First-principles data

Lu3GeSe2 in Immm (using the Sc3GeSe2 cell parameters) was studied in DFT-PBEsol, where its near-Fermi-level density of states (DOS, window half-width ≈ 0.2 eV) equals 0.244 states/eV per atom.

Eu4CdSTe4 in R3m was studied in DFT-PBEsol, where its near-Fermi-level density of states (DOS, window half-width ≈ 0.2 eV) equals 1.582 states/eV per atom, its spin polarization near E_F equals 96.19 % and its highest spin moment of any atom equals 6.843 Bohr magnetons.

Within OFR2, TaS2 in R-3m is found to have a near-Fermi-level density of states (DOS, window half-width ≈ 0.2 eV) of 0.528 states/eV per atom and a mean magnitude of the group velocity on the Fermi surface of 5.045 10⁵ m/s.

ZrSnS2Te2 in P3m1 was studied in r2SCAN+D3(BJ), where its near-Fermi-level density of states (DOS, window half-width ≈ 0.2 eV) equals 0.162 states/eV per atom, its modulus of rigidity (Hill average) equals 15.74 GPa, its E_VRH equals 40.28 GPa, its elastic stiffness coefficient c11 equals 87.30 GPa, its elastic stiffness coefficient c12 equals 33.30 GPa and its elastic stiffness coefficient c13 equals 15.06 GPa.

Within DFT-PBEsol, Y2RuZn2 in I4/mmm (using the Sc2RuZn2 cell parameters) is found to have a near-Fermi-level density of states (DOS, window half-width ≈ 0.2 eV) of 0.422 states/eV per atom, an intraband plasma frequency ω_p (isotropic average) of 4.349 eV, a Drude ħω_p (ab-plane component) of 3.620 eV, an intraband plasma energy for polarisation parallel to the c axis of 5.526 eV, a bulk resistivity × MFP, directional mean of 15.14 10⁻¹⁶ Ω m² and a (ρλ)_ab of 20.76 10⁻¹⁶ Ω m².

Within AM05, TiN is found to have a near-Fermi-level density of states (DOS, window half-width ≈ 0.2 eV) of 0.402 states/eV per atom, a mean magnitude of the group velocity on the Fermi surface of 7.294 10⁵ m/s, an intraband plasma frequency ω_p (isotropic average) of 7.875 eV and a bulk resistivity × MFP, directional mean of 5.969 10⁻¹⁶ Ω m². Experiment gives it a plasma energy of 7 eV.

Within DFT-HSE06, Zr4Sn2CN in P-3m1 is found to have a near-Fermi-level density of states (DOS, window half-width ≈ 0.2 eV) of 0.308 states/eV per atom, a modulus of rigidity (Hill average) of 86.63 GPa, an E_VRH of 217.1 GPa, an elastic stiffness coefficient c11 of 250.8 GPa, an elastic stiffness coefficient c12 of 91.86 GPa and an elastic stiffness coefficient c13 of 92.75 GPa.

Sc2NbZn in P4/mmm was studied in r2SCAN+rVV10, where its near-Fermi-level density of states (DOS, window half-width ≈ 0.2 eV) equals 0.819 states/eV per atom and its mean magnitude of the group velocity on the Fermi surface equals 3.125 10⁵ m/s.